Simulation summary

Compound	Case	Functional	Median group velocity of heat-carrying phonons along the direction of lowest thermal conductivity [km s⁻¹]	Median phonon lifetime (heat-carrying modes, minimum-κ direction) [ps]
melanothallite (Cu₂OCl₂)	T/K = 600	r²SCAN	1.3	3.6